{"formula": "ordered Zr0.5Ti0.5Se2", "sg": "P-4m2", "xc": "PBE", "remark": "doubtful", "electronic density of states near the Fermi level (within about 0.2 eV) [states/eV per atom]": 0.111}
{"formula": "B2 MgY", "sg": "Pm-3m", "xc": "PBE", "electronic density of states near the Fermi level (within about 0.2 eV) [states/eV per atom]": 1.219, "mean Fermi velocity ⟨v_F⟩ [10⁵ m/s]": 3.252}
{"formula": "GaAlSe3", "sg": "C2/m", "xc": "PET-MAD-S 1.6 (machine-learned potential)", "G_Hill [GPa]": 33.15, "Young's modulus E in the Hill approximation [GPa]": 84.85, "Poisson's ratio (Voigt–Reuss–Hill average)": 0.280, "longitudinal sound velocity v_l (polycrystalline) [km s⁻¹]": 4.687, "transverse acoustic velocity v_T in polycrystalline form [km s⁻¹]": 2.592, "θ_D from elastic constants [K]": 304.8}
{"formula": "LuGaAl2O6", "sg": "R3", "xc": "PBE", "conduction-band effective mass [m_0]": 0.36}